Computed values

As1 F2 O6 P1 Se1 (No. 143) by LAK (remark: doubtful: it includes the strain energy of another functional's geometry) -> energy of mixing from SeP2O6F2 and SeAs2O6F2 in the P-3 structure 1.116 meV/atom